DFT results

rhombohedral Ca$_{3}$In$_{2}$Br$_{8}$ (space group R$\bar{3}$m) by r2SCAN+rVV10 -> bulk modulus 16 GPa
tetragonal AgZn$_{2}$InS$_{4}$ (space group I$\bar{4}$2m) by r2SCAN+rVV10 -> density 4.62 g/cm³, energy above competing phases 17 meV/atom, cohesive energy 3.43 eV/atom
(10$\bar{1}$) monoclinic Ba$_{2}$Cu$_{2}$ZrS$_{5}$ surface (space group C2/m) by HSE06, as a correction to r2SCAN+rVV10 (remark: about 0.8 eV less on a face of like energy) -> ionisation energy by HSE06 5.06 eV, electron affinity by HSE06 at the most stable face 4.18 eV
cubic pyrochlore Ca$_{2}$Nb$_{2}$O$_{7}$ by r2SCAN+rVV10 -> net magnetic moment 0.0 μB per atom
(010) orthorhombic La$_{5}$Ge$_{2}$C$_{2}$ surface (space group Pnma) by r2SCAN+rVV10 -> surface energy 0.9 J/m²
monoclinic Hg$_{3}$W$_{2}$O$_{9}$ (space group P2$_{1}$/m) by HSE06 -> net magnetic moment 0.0 μB per atom
InTaO4 (space group C2/c) by r2SCAN -> formation energy -2.6 eV per atom
(001) tetragonal ScCoC$_{2}$ surface (space group P4/nmm) by r2SCAN -> adsorption energy of whole NH3 in r2SCAN -0.82 eV
cubic Ir$_{2}$BeSi (space group Fm$\bar{3}$m) by r2SCAN -> density 14.80 g/cm³, energy above competing phases 63 meV/atom, cohesive energy 6.36 eV/atom, states at Fermi level 0.27 per eV per atom
NiCuAl (space group P-3m1) by r2SCAN -> shear modulus 54 GPa, Young's modulus 146 GPa
(001) tetragonal Sc$_{2}$Ni$_{2}$In surface (space group P4/mbm), non-spin-polarized by r2SCAN -> surface energy 1.6 J/m²
monoclinic Zn$_{2}$As$_{2}$O$_{7}$ (space group C2/m) by HSE06 -> calculated least direct gap 4.61 eV, calculated band gap with spin-orbit coupling 4.16 eV
Pt2Se3 (space group C2/m) by r2SCAN -> formation energy -0.3 eV per atom
tetragonal Ni$_{2}$GaS$_{3}$ (space group I$\bar{4}$m2) by r2SCAN -> largest atomic moment 0.70 μB, magnetisation 0.00 T, size of the spin polarisation at Fermi level 0.00 %, lead of parallel spins over the best other order -20 meV per magnetic atom
orthorhombic AgSn$_{4}$ (space group Ccce) by r2SCAN -> calculated band gap 0.0 eV
triclinic CuAl$_{7}$W$_{12}$O$_{48}$ (space group P1) by r2SCAN -> shear modulus 39 GPa, Young's modulus 84 GPa
orthorhombic MnFe$_{2}$Ga$_{3}$ (space group Cmmm) by r2SCAN -> volume 13 Å³ per atom
G-phase Cr$_{6}$Ni$_{16}$Si$_{7}$ by r2SCAN -> shear modulus 100 GPa, Young's modulus 255 GPa
monoclinic OsSbS (space group P2$_{1}$/c) by a search for surface states (r2SCAN) (remark: may differ on a face or cut of like energy) -> calculated reach of empty surface states into the gap 0.69 eV, calculated reach of filled surface states into the gap 0.29 eV, calculated part of the gap that surface states fill 0.98 eV
MnTaO4 (space group I41md) by HSE06 -> largest atomic moment 3.35 μB, magnetisation 0.00 T, lead of parallel spins over the best other order -2 meV per magnetic atom
tetragonal Nb$_{5}$Ge$_{3}$ (space group I4/mcm) by r2SCAN -> density 8.43 g/cm³, energy above competing phases -39 meV/atom, cohesive energy 6.01 eV/atom, states at Fermi level 0.41 per eV per atom [expt.: density = 8.55 g/cm³ (W5Si3 type, X-ray density)]
(100) monoclinic Ba$_{3}$Ga$_{3}$N$_{5}$ surface (space group C2/c) by r2SCAN -> surface energy 0.6 J/m²
Y24Al7OsO48 (space group Cm) by PBE0 (remark: the magnetic order is undecided) -> largest atomic moment 0.29 μB, magnetisation 0.01 T
tetragonal BeZnGe$_{2}$As$_{4}$ (space group I$\bar{4}$2m), silicon-for-arsenic substitution ($\mathrm{Si_{As}}$) by a hydrogen-like model (on r2SCAN's band mass) (remark: a hydrogen-like estimate) -> defect's deepest level, from the nearer band edge 0.02 eV, Si's acceptor level above the valence-band top 0.02 eV